DFT results

At the GGA-PBEsol level, the Mo solute atom at the (111) surface of Cu (space group Fm-3m, #225) (Mo adatom attached to the close-packed B-type step (triangular microfacet) of unreconstructed vicinal (332), terrace width 11.7 Å, one Mo per 7.6 Å of step) shows a magnetic moment on the Mo atom of 2.7 Bohr magnetons.